Relaxed structures from a DFT study of Ta substituting for Cu at the Σ5 (310)[001] symmetric tilt grain boundary in fcc Cu; one Ta atom per 0.20 nm² of boundary, pulled along its normal at 0 K with the lateral lattice held, 40-site bicrystal 3.6 Å across at its narrowest with boundaries 12 Å apart

They can include metastable forms, forms that only their symmetry keeps from distorting, and reference structures, such as a clean host or a free molecule. Many lattices were held, and may come from another functional. Learned potentials proposed many of the starting structures, and made any amorphous part.

A periodic cell (38 Cu and 2 Ta atoms), relaxed in r2SCAN with the lattice held, which leaves a compressive stress of 0.7 GPa along z:
40
Lattice="3.5828 0 0 0 5.6649 0 0 0 23.3143" pbc="T T T"
Cu 0.896 0.999 0.007
Ta 2.688 4.713 0.008
Cu 0.896 3.124 1.19
Cu 2.687 1.419 1.61
Cu 0.896 5.398 2.113
Cu 2.687 3.728 2.742
Cu 0.896 1.978 3.345
Cu 2.687 0.302 3.869
Cu 0.896 4.271 4.413
Cu 2.687 2.561 5.006
Cu 0.895 0.848 5.567
Cu 2.687 4.819 6.105
Cu 0.896 3.107 6.667
Cu 2.687 1.396 7.259
Cu 0.896 5.366 7.804
Cu 2.687 3.689 8.328
Cu 0.896 1.939 8.93
Cu 2.687 0.269 9.559
Cu 0.896 4.248 10.062
Cu 2.688 2.543 10.481
Ta 0.897 0.953 11.665
Cu 2.688 4.667 11.664
Cu 2.688 2.542 12.848
Cu 0.896 4.247 13.267
Cu 2.688 0.269 13.77
Cu 0.896 1.938 14.399
Cu 2.688 3.688 15.002
Cu 0.897 5.365 15.526
Cu 2.688 1.395 16.07
Cu 0.897 3.106 16.662
Cu 2.688 4.818 17.224
Cu 0.897 0.847 17.762
Cu 2.688 2.56 18.324
Cu 0.897 4.27 18.916
Cu 2.688 0.301 19.46
Cu 0.897 1.978 19.985
Cu 2.688 3.727 20.587
Cu 0.896 5.397 21.216
Cu 2.688 1.419 21.719
Cu 0.897 3.124 22.139

A periodic cell (38 Cu and 2 Ta atoms), relaxed in r2SCAN with the lattice held, which leaves a tensile stress of 5.1 GPa along z:
40
Lattice="3.5828 0 0 0 5.6649 0 0 0 24.0137" pbc="T T T"
Cu 0.896 0.953 0.007
Ta 2.688 4.67 0.008
Cu 0.896 3.076 1.216
Cu 2.688 1.363 1.675
Cu 0.896 5.353 2.167
Cu 2.687 3.688 2.819
Cu 0.896 1.95 3.441
Cu 2.687 0.27 3.99
Cu 0.896 4.251 4.55
Cu 2.687 2.547 5.153
Cu 0.896 0.841 5.729
Cu 2.687 4.815 6.296
Cu 0.896 3.108 6.872
Cu 2.687 1.406 7.475
Cu 0.896 5.386 8.033
Cu 2.687 3.707 8.583
Cu 0.896 1.97 9.205
Cu 2.688 0.306 9.856
Cu 0.896 4.297 10.349
Cu 2.688 2.585 10.807
Ta 0.897 0.993 12.015
Cu 2.688 4.71 12.015
Cu 2.688 2.587 13.223
Cu 0.897 4.3 13.681
Cu 2.689 0.309 14.173
Cu 0.897 1.974 14.825
Cu 2.689 3.712 15.447
Cu 0.898 5.392 15.996
Cu 2.689 1.411 16.555
Cu 0.898 3.114 17.158
Cu 2.689 4.82 17.734
Cu 0.898 0.846 18.3
Cu 2.689 2.553 18.877
Cu 0.897 4.255 19.48
Cu 2.689 0.275 20.038
Cu 0.897 1.954 20.588
Cu 2.688 3.691 21.21
Cu 0.897 5.355 21.861
Cu 2.688 1.365 22.353
Cu 0.897 3.077 22.813

A periodic cell (38 Cu and 2 Ta atoms), relaxed in r2SCAN with the lattice held, which leaves a tensile stress of 10.3 GPa along z:
40
Lattice="3.5828 0 0 0 5.6649 0 0 0 24.7131" pbc="T T T"
Cu 0.899 0.925 0.006
Ta 2.691 4.641 0.005
Cu 0.9 3.047 1.239
Cu 2.691 1.328 1.73
Cu 0.9 5.325 2.214
Cu 2.691 3.664 2.895
Cu 0.9 1.936 3.534
Cu 2.692 0.256 4.103
Cu 0.901 4.243 4.682
Cu 2.692 2.547 5.296
Cu 0.901 0.846 5.889
Cu 2.692 4.825 6.479
Cu 0.901 3.124 7.072
Cu 2.692 1.428 7.685
Cu 0.901 5.416 8.265
Cu 2.692 3.736 8.834
Cu 0.9 2.008 9.473
Cu 2.691 0.347 10.153
Cu 0.9 4.345 10.638
Cu 2.691 2.627 11.128
Ta 0.899 1.032 12.362
Cu 2.691 4.749 12.362
Cu 2.69 2.627 13.596
Cu 0.899 4.346 14.087
Cu 2.69 0.348 14.571
Cu 0.899 2.009 15.251
Cu 2.69 3.737 15.89
Cu 0.899 5.417 16.46
Cu 2.69 1.429 17.038
Cu 0.898 3.126 17.652
Cu 2.69 4.826 18.246
Cu 0.898 0.848 18.835
Cu 2.69 2.549 19.428
Cu 0.899 4.245 20.042
Cu 2.69 0.257 20.621
Cu 0.899 1.937 21.19
Cu 2.69 3.665 21.829
Cu 0.899 5.326 22.51
Cu 2.69 1.328 22.994
Cu 0.899 3.047 23.484

A periodic cell (38 Cu and 2 Ta atoms), relaxed in r2SCAN with the lattice held, which leaves a tensile stress of 14.4 GPa along z:
40
Lattice="3.5828 0 0 0 5.6649 0 0 0 25.4126" pbc="T T T"
Cu 0.9 0.913 0.002
Ta 2.692 4.628 0.002
Cu 0.901 3.032 1.262
Cu 2.692 1.307 1.781
Cu 0.901 5.309 2.259
Cu 2.692 3.648 2.968
Cu 0.901 1.926 3.625
Cu 2.693 0.244 4.211
Cu 0.901 4.234 4.817
Cu 2.693 2.543 5.438
Cu 0.902 0.845 6.049
Cu 2.693 4.827 6.662
Cu 0.902 3.129 7.273
Cu 2.693 1.439 7.895
Cu 0.901 5.429 8.499
Cu 2.692 3.748 9.086
Cu 0.901 2.026 9.743
Cu 2.692 0.365 10.451
Cu 0.901 4.366 10.93
Cu 2.692 2.642 11.449
Ta 0.9 1.046 12.709
Cu 2.692 4.761 12.709
Cu 2.692 2.642 13.969
Cu 0.9 4.367 14.488
Cu 2.692 0.366 14.966
Cu 0.901 2.026 15.675
Cu 2.691 3.749 16.331
Cu 0.9 5.43 16.919
Cu 2.691 1.44 17.523
Cu 0.9 3.13 18.145
Cu 2.692 4.828 18.756
Cu 0.9 0.847 19.369
Cu 2.692 2.545 19.979
Cu 0.9 4.236 20.602
Cu 2.692 0.245 21.205
Cu 0.901 1.926 21.792
Cu 2.692 3.648 22.449
Cu 0.9 5.309 23.157
Cu 2.692 1.308 23.637
Cu 0.9 3.033 24.155

A periodic cell (38 Cu and 2 Ta atoms), relaxed in r2SCAN with the lattice held, which leaves a tensile stress of 17.5 GPa along z:
40
Lattice="3.5828 0 0 0 5.6649 0 0 0 26.112" pbc="T T T"
Cu 0.904 0.92 0.002
Ta 2.696 4.633 0.003
Cu 0.905 3.036 1.286
Cu 2.697 1.305 1.834
Cu 0.906 5.307 2.303
Cu 2.698 3.645 3.046
Cu 0.907 1.924 3.719
Cu 2.698 0.24 4.323
Cu 0.907 4.23 4.954
Cu 2.698 2.541 5.582
Cu 0.907 0.844 6.213
Cu 2.698 4.824 6.848
Cu 0.907 3.126 7.479
Cu 2.698 1.439 8.105
Cu 0.906 5.429 8.738
Cu 2.697 3.744 9.341
Cu 0.905 2.025 10.014
Cu 2.695 0.362 10.754
Cu 0.904 4.364 11.226
Cu 2.695 2.634 11.774
Ta 0.903 1.037 13.059
Cu 2.694 4.751 13.057
Cu 2.693 2.635 14.342
Cu 0.902 4.366 14.889
Cu 2.693 0.364 15.36
Cu 0.902 2.026 16.102
Cu 2.693 3.747 16.775
Cu 0.901 5.431 17.378
Cu 2.693 1.441 18.01
Cu 0.902 3.129 18.637
Cu 2.693 4.827 19.268
Cu 0.902 0.846 19.904
Cu 2.693 2.544 20.535
Cu 0.903 4.232 21.161
Cu 2.694 0.242 21.793
Cu 0.903 1.926 22.397
Cu 2.695 3.647 23.07
Cu 0.904 5.308 23.812
Cu 2.695 1.307 24.281
Cu 0.904 3.037 24.83

A periodic cell (38 Cu and 2 Ta atoms), relaxed in r2SCAN with the lattice held, which leaves a tensile stress of 19.9 GPa along z:
40
Lattice="3.5828 0 0 0 5.6649 0 0 0 26.8114" pbc="T T T"
Cu 0.902 0.952 -0.001
Ta 2.694 4.662 -0.001
Cu 0.903 3.065 1.306
Cu 2.695 1.329 1.878
Cu 0.903 5.329 2.344
Cu 2.695 3.663 3.12
Cu 0.903 1.941 3.806
Cu 2.694 0.251 4.431
Cu 0.903 4.236 5.093
Cu 2.694 2.547 5.722
Cu 0.903 0.848 6.374
Cu 2.694 4.824 7.03
Cu 0.903 3.125 7.681
Cu 2.694 1.436 8.31
Cu 0.902 5.421 8.972
Cu 2.694 3.731 9.598
Cu 0.903 2.01 10.283
Cu 2.693 0.342 11.061
Cu 0.903 4.342 11.524
Cu 2.694 2.604 12.098
Ta 0.903 1.008 13.409
Cu 2.693 4.719 13.403
Cu 2.695 2.606 14.711
Cu 0.904 4.343 15.283
Cu 2.695 0.342 15.748
Cu 0.903 2.008 16.523
Cu 2.697 3.73 17.211
Cu 0.905 5.419 17.836
Cu 2.697 1.435 18.499
Cu 0.906 3.124 19.128
Cu 2.697 4.824 19.779
Cu 0.906 0.846 20.436
Cu 2.698 2.546 21.087
Cu 0.906 4.236 21.717
Cu 2.697 0.25 22.378
Cu 0.906 1.939 23.004
Cu 2.697 3.662 23.69
Cu 0.905 5.329 24.467
Cu 2.695 1.328 24.932
Cu 0.904 3.065 25.504

A periodic cell (38 Cu and 2 Ta atoms), relaxed in r2SCAN with the lattice held, which leaves a tensile stress of 21.6 GPa along z:
40
Lattice="3.5828 0 0 0 5.6649 0 0 0 27.5109" pbc="T T T"
Cu 0.903 1.009 0.001
Ta 2.695 4.718 0.003
Cu 0.904 3.119 1.328
Cu 2.696 1.378 1.923
Cu 0.905 5.372 2.376
Cu 2.697 3.698 3.195
Cu 0.905 1.97 3.897
Cu 2.697 0.272 4.539
Cu 0.906 4.245 5.239
Cu 2.698 2.55 5.869
Cu 0.908 0.846 6.539
Cu 2.699 4.815 7.22
Cu 0.907 3.111 7.889
Cu 2.698 1.417 8.519
Cu 0.906 5.39 9.216
Cu 2.697 3.694 9.862
Cu 0.905 1.964 10.56
Cu 2.696 0.29 11.382
Cu 0.904 4.283 11.834
Cu 2.696 2.541 12.433
Ta 0.903 0.947 13.771
Cu 2.695 4.655 13.754
Cu 2.695 2.55 15.085
Cu 0.904 4.289 15.679
Cu 2.696 0.293 16.128
Cu 0.904 1.965 16.947
Cu 2.696 3.695 17.653
Cu 0.905 5.393 18.297
Cu 2.696 1.421 18.998
Cu 0.905 3.116 19.624
Cu 2.696 4.819 20.295
Cu 0.905 0.851 20.976
Cu 2.696 2.554 21.646
Cu 0.905 4.248 22.275
Cu 2.696 0.275 22.972
Cu 0.904 1.972 23.618
Cu 2.696 3.701 24.317
Cu 0.904 5.374 25.139
Cu 2.695 1.38 25.591
Cu 0.903 3.121 26.187

A periodic cell (38 Cu and 2 Ta atoms), relaxed in r2SCAN with the lattice held, which leaves a tensile stress of 22.7 GPa along z:
40
Lattice="3.5828 0 0 0 5.6649 0 0 0 28.2103" pbc="T T T"
Cu 0.9 1.091 0.004
Ta 2.691 4.794 0.012
Cu 0.901 3.193 1.345
Cu 2.693 1.453 1.96
Cu 0.903 5.442 2.383
Cu 2.695 3.763 3.254
Cu 0.906 2.02 3.975
Cu 2.698 0.311 4.65
Cu 0.908 4.267 5.378
Cu 2.7 2.564 6.01
Cu 0.909 0.854 6.695
Cu 2.701 4.813 7.398
Cu 0.91 3.103 8.085
Cu 2.701 1.4 8.719
Cu 0.91 5.357 9.445
Cu 2.701 3.65 10.122
Cu 0.909 1.908 10.829
Cu 2.7 0.219 11.705
Cu 0.908 4.202 12.137
Cu 2.699 2.453 12.767
Cu 2.697 4.578 14.087
Ta 0.905 0.874 14.157
Cu 2.696 2.488 15.451
Cu 0.905 4.222 16.059
Cu 2.696 0.229 16.473
Cu 0.905 1.901 17.344
Cu 2.695 3.647 18.082
Cu 0.903 5.361 18.768
Cu 2.694 1.406 19.498
Cu 0.902 3.108 20.123
Cu 2.693 4.817 20.811
Cu 0.901 0.86 21.516
Cu 2.692 2.57 22.206
Cu 0.901 4.272 22.833
Cu 2.692 0.315 23.562
Cu 0.9 2.024 24.24
Cu 2.691 3.767 24.96
Cu 0.899 5.446 25.841
Cu 2.69 1.459 26.258
Cu 0.899 3.199 26.875

A periodic cell (38 Cu and 2 Ta atoms), relaxed in r2SCAN with the lattice held, which leaves a tensile stress of 23.0 GPa along z:
40
Lattice="3.5828 0 0 0 5.6649 0 0 0 28.56" pbc="T T T"
Cu 0.909 1.135 0.017
Ta 2.7 4.835 0.002
Cu 0.909 3.241 1.357
Cu 2.7 1.5 1.981
Cu 0.909 5.484 2.391
Cu 2.701 3.801 3.291
Cu 0.911 2.05 4.008
Cu 2.702 0.338 4.711
Cu 0.911 4.286 5.439
Cu 2.701 2.581 6.076
Cu 0.91 0.867 6.767
Cu 2.702 4.823 7.474
Cu 0.912 3.109 8.166
Cu 2.703 1.403 8.804
Cu 0.912 5.347 9.535
Cu 2.703 3.632 10.245
Cu 0.911 1.877 10.968
Cu 2.701 0.181 11.881
Cu 0.91 4.157 12.291
Cu 2.701 2.41 12.935
Ta 0.909 0.837 14.344
Cu 2.701 4.537 14.255
Cu 2.701 2.454 15.631
Cu 0.909 4.182 16.245
Cu 2.701 0.191 16.631
Cu 0.909 1.863 17.534
Cu 2.701 3.621 18.304
Cu 0.911 5.345 19.018
Cu 2.703 1.401 19.759
Cu 0.911 3.106 20.382
Cu 2.702 4.817 21.08
Cu 0.91 0.863 21.787
Cu 2.703 2.575 22.485
Cu 0.911 4.278 23.111
Cu 2.703 0.332 23.839
Cu 0.911 2.05 24.561
Cu 2.702 3.808 25.305
Cu 0.911 5.485 26.214
Cu 2.701 1.5 26.601
Cu 0.909 3.233 27.225

A periodic cell (38 Cu and 2 Ta atoms), relaxed in PBEsol with the lattice held, which leaves a compressive stress of 0.6 GPa along z:
40
Lattice="3.5692 0 0 0 5.6434 0 0 0 23.2259" pbc="T T T"
Cu 0.897 0.989 -0.001
Ta 2.682 4.691 -0.001
Cu 0.897 3.11 1.176
Cu 2.682 1.412 1.59
Cu 0.897 5.373 2.095
Cu 2.681 3.711 2.722
Cu 0.897 1.966 3.321
Cu 2.682 0.297 3.844
Cu 0.897 4.25 4.387
Cu 2.682 2.547 4.977
Cu 0.897 0.84 5.537
Cu 2.682 4.797 6.074
Cu 0.897 3.091 6.634
Cu 2.682 1.387 7.224
Cu 0.897 5.34 7.767
Cu 2.682 3.67 8.29
Cu 0.897 1.927 8.889
Cu 2.681 0.264 9.516
Cu 0.897 4.225 10.021
Cu 2.682 2.527 10.435
Ta 0.897 0.945 11.612
Cu 2.682 4.647 11.612
Cu 2.682 2.527 12.789
Cu 0.897 4.225 13.203
Cu 2.682 0.264 13.707
Cu 0.897 1.926 14.335
Cu 2.682 3.671 14.934
Cu 0.897 5.34 15.457
Cu 2.682 1.386 16
Cu 0.897 3.09 16.59
Cu 2.682 4.797 17.151
Cu 0.897 0.84 17.687
Cu 2.682 2.546 18.246
Cu 0.897 4.25 18.837
Cu 2.682 0.297 19.381
Cu 0.897 1.967 19.903
Cu 2.682 3.711 20.502
Cu 0.897 5.373 21.13
Cu 2.682 1.412 21.635
Cu 0.897 3.11 22.048

A periodic cell (38 Cu and 2 Ta atoms), relaxed in PBEsol with the lattice held, which leaves a tensile stress of 5.3 GPa along z:
40
Lattice="3.5692 0 0 0 5.6434 0 0 0 23.9227" pbc="T T T"
Cu 0.889 0.945 0
Ta 2.673 4.65 0.001
Cu 0.889 3.065 1.203
Cu 2.673 1.359 1.654
Cu 0.889 5.331 2.149
Cu 2.673 3.675 2.8
Cu 0.889 1.943 3.417
Cu 2.674 0.271 3.965
Cu 0.889 4.235 4.523
Cu 2.673 2.539 5.125
Cu 0.889 0.84 5.699
Cu 2.674 4.8 6.262
Cu 0.889 3.101 6.837
Cu 2.674 1.405 7.439
Cu 0.889 5.369 7.997
Cu 2.673 3.697 8.545
Cu 0.888 1.966 9.162
Cu 2.673 0.309 9.813
Cu 0.889 4.282 10.308
Cu 2.673 2.576 10.76
Ta 0.889 0.99 11.962
Cu 2.673 4.695 11.962
Cu 2.673 2.576 13.164
Cu 0.889 4.282 13.616
Cu 2.673 0.309 14.111
Cu 0.889 1.965 14.762
Cu 2.673 3.697 15.378
Cu 0.889 5.369 15.927
Cu 2.673 1.405 16.485
Cu 0.889 3.1 17.086
Cu 2.674 4.8 17.66
Cu 0.889 0.84 18.225
Cu 2.673 2.539 18.799
Cu 0.889 4.235 19.4
Cu 2.673 0.271 19.958
Cu 0.889 1.942 20.507
Cu 2.674 3.674 21.123
Cu 0.889 5.331 21.773
Cu 2.673 1.358 22.269
Cu 0.889 3.065 22.721

A periodic cell (38 Cu and 2 Ta atoms), relaxed in PBEsol with the lattice held, which leaves a tensile stress of 10.6 GPa along z:
40
Lattice="3.5692 0 0 0 5.6434 0 0 0 24.6194" pbc="T T T"
Cu 0.888 0.914 0.002
Ta 2.673 4.619 0.001
Cu 0.888 3.031 1.229
Cu 2.673 1.319 1.713
Cu 0.888 5.298 2.201
Cu 2.672 3.644 2.88
Cu 0.888 1.922 3.513
Cu 2.672 0.249 4.082
Cu 0.888 4.219 4.66
Cu 2.672 2.529 5.272
Cu 0.888 0.835 5.863
Cu 2.672 4.797 6.45
Cu 0.887 3.103 7.042
Cu 2.672 1.413 7.653
Cu 0.888 5.384 8.231
Cu 2.672 3.712 8.8
Cu 0.888 1.989 9.433
Cu 2.672 0.334 10.112
Cu 0.888 4.314 10.601
Cu 2.672 2.601 11.084
Ta 0.888 1.014 12.311
Cu 2.673 4.719 12.312
Cu 2.672 2.601 13.538
Cu 0.888 4.314 14.023
Cu 2.672 0.335 14.511
Cu 0.888 1.989 15.19
Cu 2.672 3.711 15.822
Cu 0.888 5.384 16.391
Cu 2.673 1.414 16.969
Cu 0.888 3.104 17.581
Cu 2.672 4.799 18.172
Cu 0.888 0.835 18.76
Cu 2.673 2.53 19.351
Cu 0.888 4.22 19.963
Cu 2.672 0.25 20.541
Cu 0.888 1.922 21.109
Cu 2.672 3.645 21.743
Cu 0.888 5.299 22.421
Cu 2.673 1.319 22.91
Cu 0.888 3.031 23.393

A periodic cell (38 Cu and 2 Ta atoms), relaxed in PBEsol with the lattice held, which leaves a tensile stress of 14.8 GPa along z:
40
Lattice="3.5692 0 0 0 5.6434 0 0 0 25.3162" pbc="T T T"
Cu 0.886 0.901 -0.001
Ta 2.671 4.605 -0.001
Cu 0.887 3.015 1.252
Cu 2.671 1.296 1.765
Cu 0.887 5.279 2.246
Cu 2.671 3.625 2.956
Cu 0.887 1.908 3.604
Cu 2.671 0.234 4.191
Cu 0.886 4.207 4.794
Cu 2.671 2.522 5.413
Cu 0.887 0.83 6.023
Cu 2.671 4.796 6.633
Cu 0.887 3.104 7.243
Cu 2.672 1.419 7.862
Cu 0.887 5.392 8.465
Cu 2.672 3.717 9.051
Cu 0.887 2 9.701
Cu 2.672 0.346 10.41
Cu 0.887 4.33 10.891
Cu 2.672 2.61 11.404
Ta 0.887 1.021 12.656
Cu 2.672 4.725 12.657
Cu 2.672 2.61 13.91
Cu 0.888 4.33 14.423
Cu 2.672 0.346 14.905
Cu 0.887 2 15.614
Cu 2.672 3.717 16.262
Cu 0.887 5.392 16.85
Cu 2.672 1.419 17.452
Cu 0.887 3.104 18.072
Cu 2.672 4.795 18.68
Cu 0.887 0.83 19.291
Cu 2.672 2.522 19.901
Cu 0.887 4.207 20.52
Cu 2.671 0.234 21.123
Cu 0.887 1.908 21.709
Cu 2.671 3.625 22.358
Cu 0.887 5.279 23.067
Cu 2.671 1.296 23.548
Cu 0.887 3.015 24.062

A periodic cell (38 Cu and 2 Ta atoms), relaxed in PBEsol with the lattice held, which leaves a tensile stress of 18.0 GPa along z:
40
Lattice="3.5692 0 0 0 5.6434 0 0 0 26.013" pbc="T T T"
Cu 0.89 3.025 1.274
Cu 2.675 1.299 1.814
Cu 0.89 5.283 2.29
Cu 2.675 3.628 3.031
Cu 0.89 1.912 3.694
Cu 2.675 0.235 4.3
Cu 0.891 4.206 4.93
Cu 2.676 2.523 5.555
Cu 0.891 0.832 6.183
Cu 2.675 4.797 6.816
Cu 0.891 3.106 7.445
Cu 2.675 1.423 8.069
Cu 0.89 5.394 8.7
Cu 2.675 3.716 9.305
Cu 0.891 2.001 9.968
Cu 2.675 0.345 10.71
Cu 0.891 4.329 11.185
Cu 2.675 2.603 11.726
Ta 0.89 1.012 13.003
Cu 2.675 4.714 13.004
Cu 2.674 2.602 14.28
Cu 0.89 4.328 14.822
Cu 2.674 0.344 15.297
Cu 0.889 2 16.038
Cu 2.673 3.716 16.701
Cu 0.888 5.393 17.306
Cu 2.673 1.422 17.936
Cu 0.889 3.104 18.562
Cu 2.674 4.796 19.19
Cu 0.889 0.831 19.823
Cu 2.673 2.522 20.451
Cu 0.889 4.205 21.075
Cu 2.673 0.234 21.707
Cu 0.889 1.911 22.311
Cu 2.674 3.626 22.974
Cu 0.889 5.282 23.716
Cu 2.674 1.298 24.191
Cu 0.889 3.024 24.732
Cu 0.889 0.913 26.009
Ta 2.674 4.615 26.009

A periodic cell (38 Cu and 2 Ta atoms), relaxed in PBEsol with the lattice held, which leaves a tensile stress of 20.5 GPa along z:
40
Lattice="3.5692 0 0 0 5.6434 0 0 0 26.7098" pbc="T T T"
Cu 0.891 3.054 1.293
Cu 2.676 1.323 1.858
Cu 0.891 5.303 2.329
Cu 2.676 3.644 3.105
Cu 0.891 1.926 3.781
Cu 2.676 0.243 4.405
Cu 0.891 4.208 5.066
Cu 2.676 2.524 5.695
Cu 0.891 0.83 6.341
Cu 2.676 4.791 6.998
Cu 0.89 3.097 7.646
Cu 2.675 1.412 8.273
Cu 0.89 5.377 8.935
Cu 2.675 3.694 9.558
Cu 0.891 1.977 10.234
Cu 2.676 0.317 11.012
Cu 0.891 4.298 11.482
Cu 2.675 2.565 12.047
Ta 0.89 0.975 13.35
Cu 2.675 4.675 13.346
Cu 2.674 2.568 14.648
Cu 0.89 4.299 15.212
Cu 2.674 0.318 15.682
Cu 0.889 1.978 16.459
Cu 2.674 3.696 17.135
Cu 0.889 5.378 17.759
Cu 2.673 1.413 18.422
Cu 0.889 3.097 19.05
Cu 2.674 4.792 19.695
Cu 0.889 0.832 20.353
Cu 2.674 2.526 21.001
Cu 0.889 4.21 21.629
Cu 2.673 0.245 22.29
Cu 0.889 1.928 22.915
Cu 2.674 3.645 23.589
Cu 0.89 5.306 24.365
Cu 2.675 1.324 24.837
Cu 0.89 3.056 25.402
Cu 0.891 0.947 26.702
Ta 2.675 4.647 26.705

A periodic cell (38 Cu and 2 Ta atoms), relaxed in PBEsol with the lattice held, which leaves a tensile stress of 22.3 GPa along z:
40
Lattice="3.5692 0 0 0 5.6434 0 0 0 27.4065" pbc="T T T"
Ta 2.672 4.707 0.01
Cu 0.888 3.111 1.315
Cu 2.672 1.375 1.899
Cu 0.888 5.354 2.359
Cu 2.673 3.688 3.175
Cu 0.887 1.962 3.867
Cu 2.672 0.271 4.513
Cu 0.887 4.224 5.208
Cu 2.672 2.534 5.839
Cu 0.888 0.834 6.504
Cu 2.672 4.787 7.184
Cu 0.887 3.087 7.85
Cu 2.672 1.397 8.481
Cu 0.888 5.351 9.174
Cu 2.672 3.659 9.822
Cu 0.888 1.933 10.508
Cu 2.672 0.265 11.329
Cu 0.887 4.241 11.788
Cu 2.672 2.504 12.378
Ta 0.887 0.912 13.7
Cu 2.672 4.61 13.697
Cu 2.672 2.506 15.017
Cu 0.888 4.242 15.605
Cu 2.672 0.265 16.066
Cu 0.888 1.933 16.884
Cu 2.672 3.659 17.57
Cu 0.888 5.35 18.219
Cu 2.672 1.397 18.911
Cu 0.888 3.086 19.543
Cu 2.673 4.786 20.207
Cu 0.888 0.834 20.887
Cu 2.672 2.534 21.553
Cu 0.888 4.224 22.186
Cu 2.673 0.271 22.879
Cu 0.887 1.961 23.525
Cu 2.672 3.685 24.207
Cu 0.887 5.356 25.026
Cu 2.672 1.382 25.491
Cu 0.887 3.121 26.082
Cu 0.887 1.011 27.396

A periodic cell (38 Cu and 2 Ta atoms), relaxed in PBEsol with the lattice held, which leaves a tensile stress of 23.4 GPa along z:
40
Lattice="3.5692 0 0 0 5.6434 0 0 0 28.1033" pbc="T T T"
Cu 0.886 3.193 1.327
Cu 2.67 1.452 1.935
Cu 0.885 5.421 2.383
Cu 2.67 3.744 3.248
Cu 0.886 2.006 3.947
Cu 2.67 0.306 4.627
Cu 0.885 4.243 5.346
Cu 2.669 2.544 5.985
Cu 0.885 0.838 6.671
Cu 2.669 4.781 7.368
Cu 0.884 3.074 8.053
Cu 2.669 1.375 8.691
Cu 0.885 5.313 9.412
Cu 2.669 3.611 10.092
Cu 0.885 1.874 10.794
Cu 2.669 0.198 11.659
Cu 0.884 4.168 12.104
Cu 2.669 2.43 12.709
Ta 0.885 0.837 14.041
Cu 2.669 4.53 14.047
Cu 2.67 2.426 15.381
Cu 0.885 4.167 15.988
Cu 2.67 0.197 16.436
Cu 0.886 1.874 17.3
Cu 2.671 3.611 18
Cu 0.886 5.311 18.677
Cu 2.671 1.373 19.397
Cu 0.887 3.072 20.036
Cu 2.672 4.779 20.722
Cu 0.888 0.837 21.42
Cu 2.671 2.544 22.105
Cu 0.887 4.242 22.744
Cu 2.671 0.306 23.464
Cu 0.887 2.006 24.144
Cu 2.671 3.744 24.846
Cu 0.887 5.419 25.708
Cu 2.672 1.448 26.155
Cu 0.886 3.186 26.759
Cu 0.887 1.088 28.098
Ta 2.671 4.781 28.085

A periodic cell (38 Cu and 2 Ta atoms), relaxed in PBEsol with the lattice held, which leaves a tensile stress of 24.0 GPa along z:
40
Lattice="3.5692 0 0 0 5.6434 0 0 0 28.8001" pbc="T T T"
Cu 0.884 1.163 0.001
Cu 0.884 3.274 1.333
Cu 2.668 1.536 1.964
Cu 0.883 5.496 2.378
Cu 2.668 3.81 3.305
Cu 0.883 2.054 4.019
Cu 2.669 0.342 4.755
Cu 0.884 4.261 5.488
Cu 2.668 2.556 6.134
Cu 0.884 0.842 6.843
Cu 2.668 4.777 7.546
Cu 0.884 3.064 8.246
Cu 2.668 1.359 8.896
Cu 0.884 5.275 9.627
Cu 2.668 3.56 10.371
Cu 0.884 1.8 11.107
Cu 2.669 0.127 12.019
Cu 0.884 4.096 12.426
Cu 2.67 2.368 13.036
Ta 0.884 0.763 14.34
Cu 2.669 4.45 14.404
Cu 2.669 2.332 15.731
Cu 0.884 4.073 16.366
Cu 2.669 0.115 16.783
Cu 0.884 1.803 17.709
Cu 2.668 3.561 18.421
Cu 0.885 5.27 19.155
Cu 2.669 1.352 19.884
Cu 0.885 3.058 20.538
Cu 2.668 4.772 21.24
Cu 0.884 0.838 21.949
Cu 2.669 2.551 22.648
Cu 0.885 4.257 23.296
Cu 2.668 0.339 24.032
Cu 0.884 2.054 24.769
Cu 2.669 3.813 25.505
Cu 0.884 5.488 26.419
Cu 2.669 1.52 26.825
Cu 0.883 3.25 27.439
Ta 2.669 4.851 28.754

A periodic cell (38 Cu and 2 Ta atoms), relaxed in RPBE with the lattice held, which leaves a tensile stress of 0.2 GPa along z:
40
Lattice="3.6801 0 0 0 5.8187 0 0 0 23.9472" pbc="T T T"
Cu 0.921 0.998 0.002
Ta 2.761 4.833 0.002
Cu 0.92 3.207 1.205
Cu 2.761 1.442 1.632
Cu 0.921 5.528 2.149
Cu 2.761 3.82 2.794
Cu 0.921 2.022 3.419
Cu 2.761 0.298 3.963
Cu 0.921 4.378 4.524
Cu 2.761 2.624 5.13
Cu 0.921 0.866 5.709
Cu 2.761 4.944 6.269
Cu 0.921 3.186 6.848
Cu 2.761 1.432 7.454
Cu 0.921 5.511 8.015
Cu 2.761 3.788 8.559
Cu 0.921 1.989 9.184
Cu 2.761 0.281 9.83
Cu 0.921 4.367 10.345
Cu 2.76 2.601 10.773
Ta 0.921 0.975 11.976
Cu 2.761 4.81 11.976
Cu 2.761 2.6 13.179
Cu 0.921 4.365 13.606
Cu 2.761 0.279 14.122
Cu 0.921 1.988 14.769
Cu 2.761 3.786 15.393
Cu 0.921 5.51 15.936
Cu 2.761 1.43 16.498
Cu 0.921 3.185 17.104
Cu 2.761 4.943 17.683
Cu 0.921 0.864 18.242
Cu 2.761 2.623 18.821
Cu 0.921 4.377 19.428
Cu 2.761 0.298 19.989
Cu 0.921 2.02 20.532
Cu 2.761 3.82 21.157
Cu 0.921 5.529 21.803
Cu 2.761 1.443 22.319
Cu 0.921 3.208 22.746
